First-principles data

Task: estimate the DFT (r2SCAN) result for wurtzite GaN co-doped with Mg (8.33% of cation sites) and Hf (8.33% of cation sites) ((0001) monodomain film, in-plane biaxial strain +2%, a single quasi-random Ga40Mg4Hf4N48 configuration) (remark: not checked against measurements).
Answer: elastic stiffness C11 292 GPa, elastic stiffness C12 106 GPa, elastic stiffness C13 95 GPa, elastic stiffness C33 284 GPa and elastic stiffness C44 92 GPa

Task: estimate the DFT (r2SCAN) result for wurtzite AlN doped with 16.7% Y on the cation sites ((0001) monodomain film, in-plane biaxial strain -1%, a single quasi-random Al40Y8N48 configuration) (remark: not checked against measurements).
Answer: e33 1.54 C m⁻², e31 -0.77 C m⁻², e15 -0.46 C m⁻² and effective piezoelectric stress coefficient e31,f of a clamped film -1.36 C m⁻²

Task: estimate the hybrid DFT (HSE06) result for the Al(Si)–As(Si) center in Si (energetically preferred configuration in each charge state).
Answer: relaxation volume ΔV_rel of the 0 charge state 7.0 Å³, biaxial strain coefficient of the formation energy, (001) plane, tensile strain positive, charge state q = 0 -53 meV/%, strain derivative of the defect formation energy for uniaxial stress along [110] (tensile strain positive), charge state 0, minimum over defect orientations -27 meV/% and strain sensitivity of the defect formation energy under [110] uniaxial tensile stress, signed maximum over orientations (q = 0) -23 meV/%

Task: estimate the B2GP-PLYP-D3(BJ)//ωB97X-D3(BJ) result for gaseous ZrCl2(OEt) (name: dichloro(ethoxo)zirconium) (remark: not checked against measurements).
Answer: first vertical ionization energy 7.24 eV, adiabatic ionization energy 7.01 eV, VEA 0.84 eV, electron affinity (adiabatic) 0.90 eV and anion vertical detachment energy 0.96 eV

Task: estimate the PBE0-D3(BJ)//ωB97X-D3(BJ) result for the electron-induced loss of a singly charged chlorine cation from gas-phase SiCl(NCO) leaving neutral Si(NCO) and 2 free electrons (remark: not checked against measurements).
Answer: thermochemical threshold E_th(0 K) 17.36 eV

Q: What does optB88-vdW//rev-vdW-DF2 give for breakdown of CH3C already adsorbed on Si-terminated CoSi2(111) into CH3* and adsorbed C (remark: the same calculation in rev-vdW-DF2 missed its lab check; the surface itself rearranges)?
A: The activation barrier relative to the adsorbed reactant is 2.04 eV.

Task: estimate the ωB97M-V without VV10//ωB97X-D3(BJ) result for gaseous Zr(OtBu) (name: (tert-butoxo)zirconium).
Answer: total dipole moment 1.55 D

Task: estimate the HSE06 on r²SCAN geometries result for an O atom (bonded to 3 In and 1 Zn at 1.96 to 2.62 Å) in a-In-Zn-O (cation ratio In:Zn = 1:3) (quenched sample no. 2, free of defects) (remark: such values missed their lab check; a learned potential made the glass).
Answer: ¹⁷O quadrupolar coupling constant C_Q 1.68 MHz

Q: What does a collision-limit estimate on PBE0-D3(BJ) give for the gas-phase reaction GeCl3(NEtMe) → GeCl3 + NEtMe (remark: not checked against measurements)?
A: The upper-bound log10 k(p→∞) at 200 °C, with k in s⁻¹ is -11.3, the upper-bound log10 k(p→∞) at 300 °C, with k in s⁻¹ is -5.9 and the upper-bound log10 k(p→∞) at 400 °C, with k in s⁻¹ is -2.1.

Q: What does ωB97M-V/SMD//B3LYP-D4 give for the first transition state in the aqueous cleavage of the Si-C bond of Si(OSiH3)3-CH3 (a cluster model of a low-k organosilicate) by NH2O⁻ (3 further explicit waters, etchant at 1 mol/L, associative path; at this point: Si-O forms)?
A: The Si–C(leaving group) Wiberg bond index is 0.81, the IAO-derived charge of the silicon center is 1.79 e, the intrinsic atomic orbital (IAO) charge of the departing carbon is -0.91 e and the Wiberg bond index (WBI) for the incipient Si–O bond is 0.15.

Q: What does DFT (r2SCAN) give for Ni(C) in 4H-SiC (4H phase, carbon k position, uncharged)?
A: The radial distance R of the 2 nearest Si atoms from Ni is 2.05 angstrom, the stretching force constant between nickel and each of its 2 nearest silicon atoms is 17.1 eV/Å², the interatomic distance r(Ni–Si) to the 3rd through 4th closest Si atoms is 2.12 angstrom and the Ni–Si bond-stretching force constant k (3rd–4th closest Si atoms) is 11.8 eV/Å².

Q: What does optB88-vdW//rev-vdW-DF2 give for the reaction Rh(acac)(cod)* + O* → Rh(CH3C(O)CHC(CH2)O)(cod)* + OH* on Rh(111) (acac: acetylacetonate, cod: 1,5-cyclooctadiene) (remark: the same calculation in rev-vdW-DF2 missed its lab check)?
A: The E_a relative to separately adsorbed reactants is 1.05 eV.

Q: What does binary-encounter-Bethe (BEB) theory on Hartree-Fock orbitals with an ωB97M-V threshold give for gaseous HfCpMe (name: (cyclopentadienyl)(methyl)hafnium) (remark: not checked against measurements; Hartree-Fock's electronic state may differ from DFT's; spin-contaminated)?
A: The total electron-impact ionization cross section Q_ion(50 eV) is 19.2 Å², the total electron-impact ionization cross section Q_ion(70 eV) is 19.7 Å², the total electron-impact ionization cross section Q_ion(100 eV) is 18.8 Å², the total electron-impact ionization cross section Q_ion(200 eV) is 14.5 Å², the total electron-impact ionization cross section Q_ion(500 eV) is 8.38 Å² and the total electron-impact ionization cross section Q_ion(1000 eV) is 5.05 Å².

Task: estimate the dielectric-dependent range-separated hybrid r²SCAN result for Zr substitution at W paired with a neighbouring H adatom, free-standing 2D 2H-WSe2 (remark: the same atoms are lower as another defect; such values missed their lab check).
Answer: trap level E_t − E_v (0/−1) 0.93 eV, trap depth E_c − E_t (0/−1) 1.65 eV and (0/-1) charge transition level relative to the vacuum level -4.84 eV

Task: estimate the r²SCAN-D4//ωB97X-D3(BJ) result for the gas-phase dissociation HfCl3(NHtBu) → HfCl3 + NHtBu (remark: not checked against measurements).
Answer: BDE(0 K) 4.36 eV

Q: What does scalar-relativistic r²SCAN give for an isolated neutral N–Cs atom pair (lowest state identified, spin-unrestricted SCF)?
A: The excess of α over β electrons at an interatomic distance of 2 Å is 2 and the excess of α over β electrons at an interatomic distance of 2.2 Å is 2.